Simulation summary

Cs₂AgYF₆ [Fm-3m] by r2SCAN shifted to the HSE06 gap => absorption threshold for vertical transitions at α = 10 μm⁻¹ 8.47 eV, α_direct at λ = 589 nm 0.00 per μm, theoretical maximum power conversion efficiency of a 0.5 μm thick solar cell from direct absorption 0.0 %
RuRh₄Pt₇ [P-3m1] by r²SCAN => net magnetization 0.00 Bohr magnetons per atom